cubic Li3In intermetallic (Fm-3m, #225) by DFT (PBEsol) => bulk elastic modulus 27 GPa
monoclinic ordered Pd2Ge0.5Si0.5 (C2/m, #12) by DFT (PBEsol) => volume per atom 15.6 Å3/atom
hexagonal silicon dioxide (SiO2) (P6222, #180), -1.5% uniaxial strain along [1-100] by DFT (PBE) => calculated E_gap 5.65 eV [experimental value: unstrained SiO2 (phase not stated): band gap 9.0 eV (300 K)]
hexagonal manganese ruthenium cobalt germanide (Mn2RuCoGe2) (P-6m2, #187) by PET-OMat-S (machine-learned potential) => bulk elastic modulus 142 GPa
Sn5O6 (P21/c), +2% uniaxial strain along [001] by MACE-MPA-0+D3(BJ) (machine-learned potential) => energy relative to the unstrained structure 1.366 meV/atom, uniaxial stress σ (positive in tension) 1.274 GPa
Ta3FeS6 (P6322), -1% uniaxial strain along [0001] by r2SCAN meta-GGA => density of states N(E) averaged over approximately EF ± 0.4 eV 0.227 states/eV per atom, spin polarization ratio near the Fermi energy 23.06 %, largest local spin magnetic moment μ_spin 0.861 μB
hexagonal lanthanum aluminum boride (LaAl2B) (P6222, #180), -1% uniaxial strain along [11-20] by DFT (PBEsol) => density of states N(E) averaged over approximately EF ± 0.4 eV 0.480 states/eV per atom
tetragonal B2SiV5 (I4/mcm, #140), -0.8% biaxial strain in the (100) plane by DFT-LDA => density of states N(E) averaged over approximately EF ± 0.4 eV 0.487 states/eV per atom